DFT results

amorphous SiO2 surface with an OH density of 4.1 nm⁻², etch step (*O)2SiF2 + HF(g) + HF(g) → (*O)SiF3 + *OH + HF(g) (HF breaking the Si-O back bond, with a second HF as the proton's relay; once the site has reacted with 1 HF), at a site where one Si atom starts bonded to F at 1.57, F at 1.57, O at 1.61, O at 1.61 Å, 1.45 nm² cell / r2SCAN+rVV10 (remark: one patch of a glass that a learned potential made; one site of one small amorphous model; the surface is metastable, as it has a lower form) / ΔE_ZPE for the barrier measured from the adsorbed state: -0.09 eV / ZPE correction to ETS (referenced to separated reactants): 0.07 eV / ZPE correction to the coadsorption energy of the two reactant molecules before reaction: 0.16 eV / zero-point energy correction to the reaction energy, from separated reactants to separated products: 0.08 eV
2×1-reconstructed clean Si(001), reaction SiHCl3(g) → SiHCl2* + Cl* (dissociative adsorption; the two halves go to the two atoms of one dimer) at whichever two nearby dimer atoms give the lowest path (bare Si and bare Si), 2.36 nm² cell / r2SCAN+rVV10 / ZPE(TS) − ZPE(adsorbed state): -0.01 eV / zero-point vibrational energy (ZPVE) correction to the TS energy, relative to the separated reactants: 0.00 eV / ΔZPE_ads before reaction: 0.01 eV / change in the product's energy relative to the separated reactants on including ZPE: 0.03 eV
bare amorphous InGaZnO4, etch step COF2(g) → COF (on 1 Ga and 1 O) + F (on 2 Zn) (COF2 breaking its C-F bond), 1.16 nm² cell / r2SCAN+rVV10 (remark: one patch of a glass that a learned potential made; the path starts from an adduct; the saddle covers only a later part of the step) / zero-point vibrational energy (ZPVE) correction to the barrier height from the adsorbed state: -0.02 eV
Si0.5Ge0.5(100)-(2×1) surface, each dimer atom capped by one F, etch step (*Ge)(*GeF)(*Si)SiF → the surface without it + SiF2(g) (SiF2 leaving, with its neighbour's F), at a site where one Si atom starts bonded to F at 1.59, Si at 2.36, Ge at 2.39, Ge at 2.47 Å, 1.22 nm² cell / r2SCAN+rVV10 (remark: one random arrangement of the alloy; the saddle covers only part of the step; the saddle may be that of another motion) / zero-point correction to the activation barrier (from an intermediate): -0.08 eV
clean copper (111) surface, reaction MoCl3* → MoCl2* + Cl* (further dissociation; following MoCl5 → MoCl4* + Cl* and then MoCl4* → MoCl3* + Cl*; the grafted Mo is bonded to four Cu of the surface), 0.88 nm² cell / r2SCAN+rVV10 / zero-point vibrational energy correction to the barrier height: 0.00 eV / ZPE correction to the reaction energy: 0.00 eV
bare TiN(100), reaction MoO2Cl* → MoO2* + Cl* (further dissociation; following MoO2Cl2 → MoO2Cl* + Cl*; the grafted Mo is bonded to one N and one Ti of the surface), 1.16 nm² cell / r2SCAN+rVV10 (remark: other bonds change too) / zero-point vibrational energy correction to the barrier height: -0.01 eV / ZPE correction to the reaction energy: -0.01 eV
hydroxylated monoclinic HfO2(-111), with 2.3 terminal OH and 2.3 bridging OH per nm², reaction O-H* + MoF6 → O-MoF5* + HF (first ligand exchange), 1.31 nm² cell / r2SCAN+rVV10 (remark: other bonds change too) / ZPE(TS) − ZPE(adsorbed state): -0.12 eV / zero-point vibrational energy (ZPVE) correction to the TS energy, relative to the separated reactants: -0.02 eV / ΔZPE_ads before reaction: 0.10 eV / zero-point energy correction to the reaction energy from the separated reactants to the separated products: -0.05 eV
β-Si3N4(0001) with 6.0 NH2 and 6.0 NH per nm², etch step (*N)2(*NH)Si(NH2) + HF(g) → (*N)2(*NH)SiF + NH3(g) (HF replacing NH2, with a neighbouring group of the surface as the proton's relay), 1.50 nm² cell / r2SCAN+rVV10 (remark: the saddle covers only a later part of the step) / ΔE_ZPE for the barrier measured from the adsorbed state: -0.03 eV / ZPE correction to ETS (referenced to separated reactants): 0.05 eV
H-passivated Si(001)-2×1, except at the reaction site, with a single subsurface Sb atom just below that site, reaction B2H6(g) → BH3* + BH3(g) (dissociative adsorption) at the two atoms of one dimer (bare Si and bare Si), 2.36 nm² cell / r2SCAN+rVV10 (remark: the saddle covers only part of the step) / ZPE(TS) − ZPE(adsorbed state): -0.11 eV / zero-point vibrational energy (ZPVE) correction to the TS energy, relative to the separated reactants: -0.09 eV
4H-polytype SiC, (0001) surface with bilayer steps, remaining dangling bonds terminated by H, reaction SiCl3CH3(g) → SiCl2CH3* + Cl* (dissociative adsorption) at two neighbouring atoms of a step's edge (bare C and bare C), 2.62 nm² cell / r2SCAN+rVV10 (remark: the saddle may be that of another motion) / ZPE(TS) − ZPE(adsorbed state): 0.02 eV / zero-point vibrational energy (ZPVE) correction to the TS energy, relative to the separated reactants: 0.03 eV
H-terminated Ge(001)-(2×1), reaction H* + H* → H2(g) (recombinative desorption) at neighbouring atoms of two dimers in one row (Ge-H and Ge-H), 2.56 nm² cell / r2SCAN+rVV10 / zero-point vibrational energy correction to the barrier height: -0.07 eV / zero-point energy correction to the reaction energy to the separated products: -0.14 eV
clean Si(001)-2×1, reaction GeH4(g) → GeH3* + H* (dissociative adsorption; GeH3 goes to the Ga atom and H to the Si atom) at the two atoms of one dimer (bare Si and bare Ga), 2.36 nm² cell / r2SCAN+rVV10 / ZPE(TS) − ZPE(adsorbed state): -0.13 eV / zero-point vibrational energy (ZPVE) correction to the TS energy, relative to the separated reactants: -0.10 eV / ΔZPE_ads before reaction: 0.03 eV / change in the product's energy relative to the separated reactants on including ZPE: 0.02 eV
clean platinum (111) surface, reaction RuCp2 → C10H9Ru* + H* (dissociative adsorption), 1.07 nm² cell / r2SCAN+rVV10 (remark: its electronic state is in doubt; the saddle covers only a later part of the step) / ZPE correction to Ea (initial state of the path as reference): -0.06 eV / zero-point vibrational energy (ZPVE) correction to the TS energy, relative to the separated reactants: -0.22 eV
clean Si(001)-2×1, strained by −1.5% in its plane, reaction Sn (adatom) + Si (top layer) → Sn (top layer) + Si (adatom) (an adatom's exchange into the top layer), 2.29 nm² cell / r2SCAN+rVV10 (remark: a bare dimer is flat rather than buckled in some state) / zero-point correction to the activation barrier (from an intermediate): -0.02 eV / ZPE correction to the reaction energy: 0.00 eV
otherwise clean Si0.75Ge0.25(001)-2×1, reaction H* + H* → H2(g) (recombinative desorption) at the two atoms of one dimer (Si-H and Si-H), 2.41 nm² cell / r2SCAN+rVV10 (remark: one random arrangement of the alloy) / zero-point vibrational energy correction to the barrier height: -0.10 eV / zero-point energy correction to the reaction energy to the separated products: -0.16 eV
YF3(010), ligand transfer F* + AlCl(CH3)2 → CH3* + AlFCl(CH3), which hands CH3 to a top Y atom (originally bonded to 8 F), 1.66 nm² cell / r2SCAN+rVV10 / ΔE_ZPE for the barrier measured from the adsorbed state: -0.03 eV / ZPE correction to ETS (referenced to separated reactants): 0.01 eV / zero-point energy correction to the pre-reaction adsorption energy: 0.05 eV / zero-point energy correction to the reaction energy, from separated reactants to separated products: -0.01 eV
GaAs(110), with one OH on each top Ga and one H on each top As, etch step *Ga + *OH + HF(g) + HF(g) → *Ga-F + HF(g) + H2O(g) (HF turning OH into H2O, with a second HF as the proton's relay), 1.35 nm² cell / r2SCAN+rVV10 (remark: the surface is metastable, as it has a lower form) / ΔE_ZPE for the barrier measured from the adsorbed state: -0.01 eV / ZPE correction to ETS (referenced to separated reactants): 0.14 eV / ZPE correction to the coadsorption energy of the two reactant molecules before reaction: 0.15 eV / zero-point energy correction to the reaction energy, from separated reactants to separated products: 0.02 eV
Ru(0001) whose terrace holds 1.0 F atoms per nm², etch step *RuO3 + *F → RuO3F(g) (the Ru is an adatom, and takes F from the terrace), 1.01 nm² cell / r2SCAN+rVV10 (remark: other bonds change too) / ΔE_ZPE for the activation barrier: -0.02 eV
clean molybdenum (110) surface, reaction N2H4 → NH2* + NH2* (dissociative adsorption), 1.12 nm² cell / r2SCAN+rVV10 / ZPE(TS) − ZPE(adsorbed state): -0.12 eV / zero-point vibrational energy (ZPVE) correction to the TS energy, relative to the separated reactants: -0.04 eV / ΔZPE_ads before reaction: 0.08 eV / change in the product's energy relative to the separated reactants on including ZPE: -0.04 eV
AlF3/α-AlF3(01-12) with one AlF3 unit added, ligand transfer F* + AlCl(CH3)2 → CH3* + AlFCl(CH3), which hands CH3 to the added Al atom (originally bonded to 5 F; already with 2 CH3 in place of as many F), 1.92 nm² cell / r2SCAN+rVV10 / ΔE_ZPE for the barrier measured from the adsorbed state: -0.01 eV / ZPE correction to ETS (referenced to separated reactants): 0.03 eV / zero-point energy correction to the pre-reaction adsorption energy: 0.04 eV
clean wurtzite ZnO(10-10) surface, reaction HfCl3* → HfCl2* + Cl* (further dissociation; following HfCl4 → HfCl3* + Cl*; the grafted Hf is bonded to three O of the surface), 1.34 nm² cell / r2SCAN+rVV10 / zero-point vibrational energy correction to the barrier height: -0.01 eV / ZPE correction to the reaction energy: 0.01 eV
clean InP(001)-2×4 with mixed dimers, reaction CBr4(g) → CBr3* + Br* (dissociative adsorption; CBr3 goes to the In atom and Br to the P atom) at the two atoms of one dimer (bare In and bare P), 2.77 nm² cell / r2SCAN+rVV10 / ZPE(TS) − ZPE(adsorbed state): -0.01 eV / zero-point vibrational energy (ZPVE) correction to the TS energy, relative to the separated reactants: -0.01 eV / ΔZPE_ads before reaction: 0.00 eV / change in the product's energy relative to the separated reactants on including ZPE: 0.00 eV
otherwise H-covered GaN(0001)-2×2 with N adatoms, reaction C2H5* + H* → C2H6(g) (recombinative desorption) at an adatom and the nearest rest atom (N-C2H5 and Ga-H), 1.05 nm² cell / r2SCAN+rVV10 (remark: the reference surface relaxed to a lower form) / zero-point vibrational energy correction to the barrier height: -0.23 eV / zero-point energy correction to the reaction energy to the separated products: 0.01 eV